According to r²SCAN on HSE06 geometries, the V(N)-Sc(Al) associate in wurtzite AlN in No. 186 (charge 0, spin 1/2, about Cs symmetry, nucleus: Sc with 4 N at 2.08 to 2.88 Å, part of the defect and with the most spin) (remark: transition-metal guests' couplings missed their lab check; the orbital term is left out, and may be large) has a Fermi contact hyperfine coupling of ⁴⁵Sc of 51.6 MHz and an axial ⁴⁵Sc HFC parameter b (A∥ = A_iso + 2b) of 27.6 MHz.

At the PBEsol on HSE06 geometries level, F on O's site next to Sc on Hf's site in HfZrO4 in Pc (polar orthorhombic phase, Hf and Zr in alternate (001) planes, charge +1, spin 1/2, on the O site with 2 Hf and 1 Zr at a mean 2.11 Å, about C1 symmetry, nucleus: Sc with 6 O at 2.07 to 2.25 Å and 1 F at 2.15 Å, part of the defect, 2.25 Å from the atom with the most spin) (remark: transition-metal guests' couplings missed their lab check; a lower, rearranged state exists) shows a Fermi contact hyperfine coupling of ⁴⁵Sc of -6.23 MHz and an axial ⁴⁵Sc HFC parameter b (A∥ = A_iso + 2b) of 0.92 MHz.